Calculated properties

Within DFT-r2SCAN, double perovskite HoSr₂SbO₆ is found to have an electron effective mass along [010] of 0.42 m₀, an effective electron mass along a* of 0.43 m₀ and an electron m* (∥ c) of 0.44 m₀.
Within DFT-r2SCAN, RuSr₂K₃O₆ (C2/m) is found to have a net spin moment of 0.00 μB per atom.
Within r²SCAN+U, UAgKCl₆ (P3̄1c) is found to have a uranium site moment of 1.89 Bohr magnetons.
In the lab, InBr2 (Pnna) shows a density of 4.22 g/cm³. Within r²SCAN+rVV10, InBr2 (Pnna) is found to have a G-modulus of 5.7 GPa, an E of 15.2 GPa, a Poisson's ratio ν of 0.34, a volumetric mass density of 4.40 g/cm^3, an inverse volume compressibility of 15.4 GPa and a universal elastic anisotropy index of 0.70.
Within DFT-r2SCAN, GaPt₂BaSi (P4/nmm) is found to have a Ba-site V_zz of 3.26 ×10²¹ V/m², a quadrupole asymmetry parameter for barium of 0.00, an abs(C_Q) for Ba of 18.6 MHz, a highest-frequency Ba NQR line of 9.30 MHz, a Ga-site V_zz of -1.48 ×10²¹ V/m² and a quadrupole asymmetry parameter for gallium of 0.00.
SnIrZr₆ (Pm3̄) was studied in DFT-r2SCAN, where its Zr-site V_zz equals 12.1 ×10²¹ V/m², its quadrupole asymmetry parameter for zirconium equals 0.82, its abs(C_Q) for Zr equals 51.3 MHz, its highest-frequency Zr NQR line equals 14.0 MHz, its Ir-site V_zz equals 0.00 ×10²¹ V/m² and its Sn-site V_zz equals 0.00 ×10²¹ V/m².
Within DFT-r2SCAN, BiTm₂Na₃S₆ (C2/m) (remark: 4f levels left out) is found to have a distance to the convex hull of 1 meV atom⁻¹, a volumetric mass density of 4.95 g/cm^3 and a formation enthalpy with spin-orbit coupling of -1.700 eV atom⁻¹.
PdZn₂O₄ (P4₁22) was studied in DFT-r2SCAN, where its bulk modulus divided by modulus of rigidity equals 2.94, its longitudinal speed of sound equals 6.28 km/s, its transverse acoustic velocity equals 3.04 km/s, its Debye sound velocity v_D equals 3.42 km/s, its Debye characteristic temperature equals 458 K and its minimum lattice thermal conductivity κ_min equals 1.4 W/mK.
MnMgSe₂ (P4̄m2) was studied in GW (G₀W₀@r²SCAN), where its calculated minimum direct band gap equals 3.90 eV, its calculated E_gap with SO coupling equals 3.79 eV, its quasiparticle weight at the valence band maximum equals 0.75 and its quasiparticle residue at the bottom of the conduction band equals 0.80.
Within r²SCAN+rVV10, Ba2Zr6BCl17 (I4/m) is found to have a ∂E_g/∂p of 5.1 meV/GPa, a calculated change in band gap per unit volumetric strain of -0.13 eV, a calculated direct band gap deformation potential ∂E_g,dir/∂ln V of 0.35 eV and an inverse volume compressibility of 24.7 GPa.
Within DFT-r2SCAN, CaMg10Ag2 (Fmmm) is found to have a bare intraband plasma frequency ħω_p of 5.40 eV, a smallest principal Drude plasma energy ħω_p of 5.28 eV, a first (lowest) plasmon energy of 10.15 eV, a −ε′/ε″ (633 nm) of 1.4, a solar absorptance α_s (opaque) of 18 % and a T_vis of a 10 nm film of 26 %.
C40 VSi₂ was studied in DFT-r2SCAN, where its minimum Si–Si interatomic distance equals 2.46 Å and its minimum vanadium–silicon bond distance d_min equals 2.49 Å.